Calculated properties

Task: estimate the GGA-PBE result for monoclinic CaMg2AsN (space group #12).
Answer: hole mass (harmonic mean over directions) 0.319 m_e, shear modulus (Hill average) 24.89 GPa, Young's modulus (Hill average) 63.48 GPa, highest zone-centre vibration of the computed cell 551.6 cm⁻¹, Poisson's ratio (Hill average) 0.275 and longitudinal speed of sound in a polycrystal 5.432 km/s

Q: What does r2SCAN meta-GGA give for the V_In (q = 0) defect in tetragonal AgInS2 (32-atom host supercell, chemical potentials taken from the elemental phases)?
A: The formation energy is 4.8 eV.

Task: estimate the r2SCANh result for tetragonal InGaAl2Sb4 (space group #121) (remark: doubtful: it includes the strain energy of another functional's geometry).
Answer: energy of mixing from InAlSb2 and GaAlSb2 in the P-4m2 structure -0.756 meV/atom

Task: estimate the GGA-PBE result for SnSiGe2 (space group P-4m2).
Answer: density 4.720 g/cm³, mean distance to the nearest neighbour 2.516 Å, mean distance from Sn to its 4 nearest neighbours 2.643 Å and mean distance from Si to its 4 nearest neighbours 2.473 Å

Task: estimate the PET-OMAD-S (machine-learned potential) result for monoclinic Al5InAs6 (space group #8).
Answer: volume 24 Å³/atom

Q: What does PBE+D3(BJ) give for the In_Mo defect (next to 5 S and 1 Se) in monoclinic W2Mo2S5Se3 (space group #8) (substitution level 1/4)?
A: The substitution energy is 5.1 eV.

Task: estimate the GGA-PBEsol result for a (11-20)-oriented surface of rhombohedral CoCu3 (space group #166) (7.5-Å-thick slab).
Answer: density of states within about 0.2 eV of the Fermi level 0.733 states/eV per atom, spin polarisation near the Fermi level -45.25 % and largest spin moment on one atom 1.763 μB

Q: What does rev-vdW-DF2 give for a 2D sheet of tetragonal WCrO6 (space group #85) (1-layer)?
A: The cleavage energy is 0.4 J/m2.

Q: What does r2SCAN+rVV10 give for the (100) surface of LaFeSi (space group P4/nmm) (8.1 Å film)?
A: The density of states within about 0.2 eV of the Fermi level is 1.115 states/eV per atom.

Task: estimate the DFT-LDA result for InAlO3 (space group R32).
Answer: calculated band gap 2.7 eV

Task: estimate the r2SCAN meta-GGA result for a (100)-oriented surface of monoclinic ordered Sc0.6In0.4N (space group #12) (13.8-Å-thick slab).
Answer: work function 5.2 eV

Q: What does PET-OMat-S (machine-learned potential) give for TiSiC2 (space group P3m1) (remark: without LO-TO splitting)?
A: The highest zone-center phonon is 806 cm-1.